First-principles data

## InGaZnO₄ (amorphous), O atom (neighbours Zn at 1.97 Å (which has 5 O), Zn at 2.00 Å (4 O), In at 2.12 Å (5 O), Ga at 2.18 Å (5 O); 3.47 Å from the defect) at an O vacancy (charge +1; the missing O was bonded to 2 In, 1 Ga and 1 Zn; nearest metals Zn at 2.2 Å, In at 2.3 Å, In at 2.3 Å, Ga at 2.5 Å and Zn at 3.3 Å)
LAK on r2SCAN geometries results
remark: not checked against measurements; a learned potential made the glass; the structure isn't a minimum in HSE06; it may ionize in a larger cell; this form is never the stable one in HSE06
contact hyperfine parameter for O-17: -63.5 MHz
¹⁷O hyperfine coupling A_xx (smallest-magnitude principal value): -53.2 MHz
intermediate-magnitude principal value of the ¹⁷O hyperfine tensor: -53.7 MHz
largest-magnitude principal value of the ¹⁷O hyperfine tensor: -83.6 MHz